Computed values

Mn2RhAu6 [C2/m]; r²SCAN; d_NN(Mn–Rh) 2.73 Å; shortest Au–Au bond length 2.77 Å; d_NN(Mn–Au) 2.78 Å
C27H41NO8S [P1]; HSE; calculated direct band gap 4.48 eV; calculated band-gap energy (incl. SOC) 4.48 eV